Computed values

Calculations on β-zinc molybdate (120) with r²SCAN+U+rVV10 yield a surface energy of 0.94 J/m2.

With r²SCAN+U, we obtain for Li2 Ni7 O8 (space group P-3m1) (remark: the magnetic order is undecided) a magnetic moment of 0.12 μB/atom.

With r²SCAN+rVV10, we obtain for Be4 I1 Sb5 (space group I-4) a volume of 25.1 Å³/atom.

Calculations on RaBa3O4 (space group Pm-3m) with r²SCAN yield a formation energy of -2.69 eV/atom.

With r²SCAN, we obtain for N11 Na2 Nb4 Ti4 V1 (space group R-3m) a shear modulus of 142 GPa and a Young's modulus of 351 GPa.

Calculations on As1 Pd1 Sb1 (space group Pnma) with a learned potential, on a structure that the potential relaxed and DFT didn't yield a volume by a learned potential, on a structure that it relaxed and DFT didn't of 21.41 Å³ per atom, a formation energy by a learned potential, on a structure that it relaxed and DFT didn't of -0.258 eV per atom and an energy above rivals by a learned potential, on a structure that it relaxed and DFT didn't of 146 meV per atom.

With HSE, we obtain for La3 N11 Si6 (space group P4bm) a calculated least direct gap of 4.28 eV.

Calculations on Hf2 O6 Pb1 (space group Pbcn) with r²SCAN yield a density of 9.58 g/cm³, an energy above competing phases of 36 meV/atom and a cohesive energy of 6.44 eV/atom.

Experimentally, In0.5Ga0.5As (alloy, F-43m) has a band gap of 0.72 eV (polycrystal, 300 K, direct, n = 5e16 to 2.5e18 cm-3, photoconductivity). Calculations on CuPt-ordered In0.5Ga0.5As (space group R3m) with HSE yield a calculated band gap of 0.43 eV.

Calculations on Bi2 K1 Rb1 Ti4 W10 (space group P4/nmm) with r²SCAN+rVV10 yield a volume of 21.0 Å³/atom.

Calculations on B1 Be2 Li1 O4 (230) (space group Pc) with r²SCAN (remark: may be polar) yield a surface energy of 1.38 J/m2.

Calculations on B6 Li1 Ta2 (space group P6/mmm) with r²SCAN yield a volume of 8.8 Å³/atom.

Calculations on N3 Sr1 Ti2 (010) (space group Immm) with r²SCAN yield an adsorption energy of whole NH3 in r2SCAN of -0.67 eV.

With r²SCAN, we obtain for CmZrO4 (space group Fd-3m) a largest atomic moment of 5.73 μB, a magnetisation of 0.00 T and a lead of parallel spins over the best other order of -25 meV per magnetic atom.

With RPBE, we obtain for Pd2 Si1 Zn1 (space group P21) (remark: +0.81 eV and +0.65 eV on other faces) an adsorption energy of H less that of CO by RPBE of 0.93 eV.

Calculations on Al1 Ga1 Mo1 (0001) (space group P3212) with r²SCAN (remark: on (0001), with the saddle 0.31 eV below the gas) yield a barrier to splitting gaseous H2 in r2SCAN of 0 eV.